Simulation summary

| Compound | Symmetry | System | Functional | Volume [Å³ per atom] |
|---|---|---|---|---|
| Ni2AuSn4 | R-3m | at 4 GPa | GGA-PBEsol | 19 |
| tetragonal La-Pd-Al compound LaPd5Al4 | P4/mmm | - | r²SCAN | 16 |